| Compound | Space group | Method | Enthalpy of mixing ΔH_mix from the P-3m1 end members SrNa2S2 and SrNa2Se2 [meV per atom] |
|---|---|---|---|
| Sr2Na4Se3S | Cm | BEEF-vdW | 4.504 |